DFT results

- cubic PdRhNb6 [Pm-3, no. 200]: r2SCAN+rVV10 width of the hyperbolic energy window 0.00 eV, C*_ab 1, CIE 1976 lightness (L*) 85, red–green coordinate a* -1, color coordinate b* -1, minimum plasma frequency over polarization directions 2.92 eV
- Pd3Te2 [R32]: r2SCAN width of the hyperbolic energy window 0.00 eV, C*_ab 10, CIE 1976 lightness (L*) 81, red–green coordinate a* -6, color coordinate b* 9, minimum plasma frequency over polarization directions 3.68 eV